{"compound": "Pt₃ZnGa₈", "space_group": "Pm3̄m", "method": "PBEsol", "enthalpy of formation [eV per atom]": -0.44}
{"compound": "YbRh₆Si₄", "space_group": "P6̄m2", "method": "r2SCAN", "theoretical energy band gap [eV]": 0.00}
{"compound": "ferroelectric perovskite cadmium titanate", "space_group": "Pna2₁", "method": "r2SCAN", "hydrostatic piezoelectric coefficient d_h [pC/N]": 27.7, "lowest principal piezoelectric d coefficient (E ∥ polar axis) [pC/N]": -11.4, "largest shear piezoelectric strain constant [pC/N]": 46.9, "maximum thickness-shear electromechanical coupling coefficient k² [%]": 14.3}
{"compound": "Li2Mg3As3", "space_group": "I-4m2", "method": "r2SCAN", "minimum over directions of the r2SCAN phonon-limited resistivity ρ at 300 K [μΩ-cm]": 79.36, "maximum-to-minimum directional resistivity ratio from the r²SCAN functional": 1.9, "electrical resistivity due to phonon scattering at 77 K, calculated with Ziman's formula and the r2SCAN functional [μΩ-cm]": 17.33, "temperature coefficient of the phonon-limited resistivity at 300 K [% per K]": 0.36, "Drude relaxation time at 300 K (r2SCAN) [fs]": 8.8, "r2SCAN plasma frequency [eV]": 2.43}
{"compound": "Y₂MgPt", "space_group": "Fm3̄m", "method": "r2SCAN", "width of the photon-energy interval showing hyperbolic behaviour [eV]": 0.00, "C*": 23, "perceptual lightness L*": 59, "red–green coordinate a*": 22, "CIE 1976 colour parameter b*": -8, "lowest plasma energy ħω_p over all polarisations [eV]": 2.75}
{"compound": "NbBr2F2", "space_group": "Immm", "method": "r2SCAN+rVV10", "average volume per atom [Å³/atom]": 21.3}
{"compound": "sodium hydrosulfide (NaHS)", "space_group": "R3m", "method": "rev-vdW-DF2", "crystallographic density D_x [g cm⁻³]": 1.84, "E_hull (compound itself excluded from the hull) [meV per atom]": -79, "experiment": "NaHS (R-3m): density 1.79 g/cm³ (298 K)"}
{"compound": "Ge3Se2Br2", "space_group": "P21", "method": "r2SCAN+rVV10", "average volume per atom [Å³/atom]": 26.1}
{"compound": "NaAgY2S4", "space_group": "P2/m", "method": "r2SCAN, of the electrons alone, at long wavelengths", "refr. index": 2.392, "optical birefringence": 0.143}
{"compound": "SnIBr", "space_group": "Pnma", "method": "HSE06", "theoretical energy band gap [eV]": 3.05}
{"compound": "Y₃Sc₆Tl₂PbC₃", "space_group": "P3̄m1", "method": "linear response in r2SCAN", "r2SCAN electron-phonon coupling strength": 0.12}
{"compound": "Mg₂Ir₃Al", "space_group": "P6₃/mmc", "method": "r2SCAN", "crystallographic density D_x [g cm⁻³]": 11.36, "E_hull (compound itself excluded from the hull) [meV per atom]": 128, "cohesive energy [eV per atom]": 5.24, "total density of states (TDOS) at E_F [per eV per atom]": 0.53}
{"compound": "stannite-type Cu₂ZnSiTe₄", "method": "r2SCAN+rVV10", "average volume per atom [Å³/atom]": 26.2}
{"compound": "Pt₂NiGe", "space_group": "I4/mcm", "system": "wavelength: 633, thickness: 10", "method": "PBE", "lowest plasma energy ħω_p over all polarisations [eV]": 1.43, "power reflection coefficient at 633 nm [%]": 68, "plasmonic figure of merit −ε′/ε″ at 633 nm": 0.05, "perceptual lightness L*": 85, "red–green coordinate a*": -1, "CIE 1976 colour parameter b*": 7}
{"compound": "BaIr2H7", "space_group": "Cmmm", "method": "PBEsol", "average volume per atom [Å³/atom]": 9.3}
{"compound": "CsLiCdSe₂", "space_group": "I4̄m2", "method": "r2SCAN, static, by perturbation theory", "maximum static SHG coefficient for parallel polarizations [pm/V]": 5.38, "powder-averaged static SHG coefficient [pm/V]": 3.94}